First-principles data

monoclinic NiCoF5 in No. 9 | r2SCAN+U | calculated band gap E_g 1.18 eV
tetragonal CsAlF4 in No. 141 | hybrid DFT (HSE06) | calculated band gap E_g 8.98 eV
tetragonal Ca2CuO2F2 in No. 139 | r2SCANh | calculated band gap E_g 1.77 eV
triclinic NaSi2BO6 in No. 1 | DD-r2SCANH | calculated band gap E_g 9.76 eV
tetragonal LuTiGe in No. 129 | DFT (r2SCAN) | calculated band gap E_g 0.00 eV
triclinic NaCu2VSe4 in No. 1, start: r²SCAN | GW (G0W0 from r2SCAN) | calculated band gap E_g 1.56 eV
orthorhombic Lu3TaO7 in No. 62 | r2SCANh | calculated band gap E_g 4.90 eV
cubic K3Sb | hybrid DFT (HSE06) | calculated band gap E_g 1.47 eV [experimental value: band gap = 1.4 eV (cubic, p-type photocathode)]
orthorhombic Ba2HgBi2 in No. 72 | hybrid DFT (HSE06) | calculated band gap E_g 0.00 eV
monoclinic LiMnCr3S6 in No. 5 | DFT (r2SCAN) | calculated band gap E_g 0.99 eV
orthorhombic Sb2Te3 in No. 62 | r2SCAN+D4 | calculated band gap E_g 0.00 eV [experimental value: Sb2Te3 (R-3m): band gap = 0.3 eV (300 K)]
tetragonal Cs2AgRhCl6 in No. 123 | hybrid DFT (HSE06) | calculated band gap E_g 0.00 eV
CsSrBi in P4/nmm | DFT-PBE | calculated band gap E_g 0.77 eV
tetragonal Li2MoO4 in No. 82 | r2SCANh | calculated band gap E_g 5.65 eV
monoclinic Na2Fe3O6 in No. 12 | r2SCAN+U | calculated band gap E_g 0.59 eV
hexagonal BiScCl6 in No. 174 | hybrid DFT (HSE06) | calculated band gap E_g 3.76 eV